Compound  Symmetry  Method  Formation energy [eV per atom]
CsCu2Cl3  Cmcm  r2SCAN+rVV10  -1.21
Ta$_4$Mn$_3$Fe  Pmmm, #47  r2SCAN meta-GGA  -0.09
Nb$_2$MnCo$_3$  P6$_3$/mmc, #194  r2SCAN meta-GGA  -0.08
CaSe$_2$O$_6$  P2$_1$/c, #14  r2SCAN meta-GGA  -1.39
Sr$_6$PN$_2$I$_3$  C2/m, #12  r2SCAN+rVV10  -1.44
CeYCl3  C2/m  r2SCAN+U  -2.17
AgGa$_3$Al$_{12}$  P4/mmm, #123  r2SCAN meta-GGA  0.12
C$_{12}$H$_{23}$NO$_4$  Cc, #9  r2SCAN+rVV10  -0.37
Ba6TeS5  C2/m  r2SCAN+rVV10  -2.37
C$_{26}$H$_{38}$CuN$_4$O$_8$  P1, #1  r2SCAN+rVV10  -0.30
RhPd$_2$AgIn$_4$  R$\bar{3}$m, #166  r2SCAN meta-GGA  -0.39
C6H2BrF3  Pc  r2SCAN+rVV10  -0.48
Ca$_2$Au$_4$ZnGe$_3$  P$\bar{4}$m2, #115  r2SCAN meta-GGA  -0.49
YAg$_3$Al  P2$_1$/m, #11  r2SCAN meta-GGA  -0.24
La$_2$Ni$_3$ZnGa$_4$  P$\bar{4}$m2, #115  r2SCAN meta-GGA  -0.55
La$_2$ZnGe$_3$  Fmmm, #69  r2SCAN meta-GGA  -0.78